{"formula": "SnS-type Janus monolayer SnGeS₂ having Ge–S atoms on the top face and Sn–S atoms on the bottom face", "case": "homogeneous switching at fixed cell", "xc": "HSE06 on r2SCAN+rVV10 geometries", "remark": "not checked against measurements; not at this method's own saddle", "polarization switching barrier [meV per 4-atom cell]": 411.12}